According to r2SCAN+rVV10, RbPrS2 (R-3m) (at 600 K) has a κ_lat (a axis) of 2.0 W/m-K, a phonon thermal conductivity along b of 2.0 W/m-K and a LTC along the c-axis of 1.2 W/m-K.

According to r²SCAN, Zr2RuPdBi2 (I-42d) has a u_rms of Zr along c at 298 K of 0.070 angstrom, a square root of the mean-square displacement (MSD) of Zr along an axis normal to c at 298 K of 0.071 angstrom, a u_rms of Ru along c at 298 K of 0.069 angstrom, a square root of the mean-square displacement (MSD) of Ru along an axis normal to c at 298 K of 0.069 angstrom, a u_rms of Pd along c at 298 K of 0.075 angstrom and a square root of the mean-square displacement (MSD) of Pd along an axis normal to c at 298 K of 0.074 angstrom.

At the r2SCAN + spin-orbit coupling level, positive charge carriers (holes) in SiO2 (P6_322) shows a thermopower at 900 K for a doping level of 1e+18 cm⁻³ of 830 μV/K, a thermopower at 900 K for a doping level of 1e+19 cm⁻³ of 632 μV/K, a thermopower at 900 K for a doping level of 1e+20 cm⁻³ of 434 μV/K and a thermopower at 900 K for a doping level of 1e+21 cm⁻³ of 236 μV/K.

At the r²SCAN level, Y2SiO5 (P2_1/c) (at 600 K) shows a κ_lat (a axis) of 1.6 W/m-K, a phonon thermal conductivity along b of 1.9 W/m-K and a LTC along the c-axis of 1.9 W/m-K.